Crystal; Symmetry; System; Functional; Remark; Result; experiment
hexagonal MoRuGe; #187; -; GGA-PBEsol; -; heat of formation -0.19 eV per atom; -
In3NPAs; Imm2; -; r2SCAN meta-GGA; -; heat of formation -0.14 eV per atom; -
cubic BaAu5; #216; -; HSE12s; -; near-Fermi-level density of states (DOS, window half-width ≈ 0.2 eV) 0.427 states/eV per atom; -
tetragonal Al3AsSb2; #119; -3.6% biaxial strain in the (001) plane, other dimensions held; DD-RSH-CAM; -; calculated bandgap 1.46 eV; -
orthorhombic SrSnO3 (strontium stannate); #63; -1.6% uniaxial strain along [100]; GGA-PBEsol; -; static εr 12.6; unstrained SrSnO3 (perovskite, Pnma): static permittivity 18 (ceramic, 293 K, at 1 MHz)
tetragonal CdS (cadmium sulphide); #136; -2.4% uniaxial strain along [110]; Stillinger-Weber (force field); -; "strain energy 5.721 meV atom⁻¹; uniaxial stress (tension positive) -2.848 GPa"; -
tetragonal NbZrAg; #107; -; r2SCAN meta-GGA; -; "near-Fermi-level density of states (DOS, window half-width ≈ 0.2 eV) 0.782 states/eV per atom; mean Fermi speed 3.673 10⁵ m/s; Drude ħω_p (rms average over x, y and z) 4.704 eV; basal-plane Drude plasma energy ħω_p 4.624 eV; ωp ∥ c 4.859 eV; direction-averaged ρλ 11.79 10⁻¹⁶ Ω m²"; -
orthorhombic FrK3I4; #65; -; PET-MAD-S 1.6 (machine-learned potential); -; heat of formation -1.81 eV per atom; -
tetragonal BaGeP2; #122; -; GW (G0W0@r²SCAN); -; calculated bandgap 1.28 eV; -
hexagonal Zr2NbC; #187; -; GGA-PBEsol; -; heat of formation -0.40 eV per atom; -
In3AlP3Sb; Cm; -; GGA-PBEsol; doubtful: the gap is so narrow that the bands may be crossed or inverted; calculated direct gap Eg,dir 0.066 eV; -
Ba2Ca2IBr7; Cm; -; r²SCAN+D3(BJ); doubtful; electron band mass 0.66 m₀; -
tetragonal Au2CdSnTe4; #121; -; DFT-LDA; -; near-Fermi-level density of states (DOS, window half-width ≈ 0.2 eV) 0.144 states/eV per atom; -
cubic Ba3InO; #221; +3% biaxial strain in the (001) plane; GGA-PBEsol; -; cell volume per atom 32.8 Å^3/atom; -
MnAu2Ga; Fm-3m; +2.4% uniaxial strain along [110]; WC; -; "near-Fermi-level density of states (DOS, window half-width ≈ 0.2 eV) 0.422 states/eV per atom; mean Fermi speed 7.575 10⁵ m/s; near-EF spin polarization -18.36 %; largest local magnetic moment (spin contribution) 3.873 μ_B"; -
hexagonal BaAuSn; #194; -0.75% biaxial strain in the (11-20) plane; PET-MAD-S 1.6 (machine-learned potential); -; lowest Γ-point phonon frequency excluding acoustic modes (imaginary reported as negative) 44.61 cm-1; -
hcp Cd; P63/mmc; -; GGA-PBEsol; -; bulk modulus B0 58 GPa; bulk modulus 46.7 GPa (298 K, isothermal)
CdLaZnIn2; I4mm; -; r2SCAN meta-GGA; -; calculated bandgap 0.00 eV; -
rhombohedral SrCaCuGa; #160; -; GGA-PBEsol; -; "near-Fermi-level density of states (DOS, window half-width ≈ 0.2 eV) 0.805 states/eV per atom; mean Fermi speed 3.521 10⁵ m/s; modulus of rigidity (Hill average) 11.02 GPa; aggregate Young's modulus Y (VRH) 28.66 GPa; C11 59.98 GPa; C12 21.16 GPa"; -
rhombohedral CdAt2; #166; at 1.5 GPa; HSE06+D3; -; ΔV/V0 -8.101 %; -
orthorhombic Ga4PAsSb2; #25; -1.5% uniaxial strain along [010]; GGA-PBEsol; -; cell volume per atom 24.6 Å^3/atom; -
tetragonal RbKMg2Sb2; #99; -; PBEsol+D3(BJ); -; orientationally averaged effective hole mass (harmonic average) 0.473 m₀; -
trigonal Ba3Au2Cd2As4; #164; -; r2SCAN meta-GGA; -; lowest Γ-point phonon frequency excluding acoustic modes (imaginary reported as negative) 32.92 cm-1; -
cubic ZnCd3S4; #215; -; PET-OMAD-S (machine-learned potential); -; "average lattice thermal conductivity at room temperature 11.71 W/(m·K); directionally averaged lattice thermal conductivity at room temperature without isotope scattering 12.30 W/(m·K)"; -